Simulation summary

H at the 70° (10 -6 -4 1)/(8 -6 -2 -9) asymmetric GB in hcp Ru, lowest-lying configuration found, 3.97 solute atoms nm⁻² / DFT (r2SCAN) (remark: not checked against measurements) / average segregation energy per solute atom, referenced to the solute's most stable site in bulk Ru (negative = bound) -0.38 eV